DFT results

At the r2SCAN with spin–orbit coupling level, Se in P3221 shows a SOC-induced valence-band spin splitting of 210 meV, a CB spin splitting of 21 meV and a conduction-band spin-splitting coefficient α of 0.22 eV Å.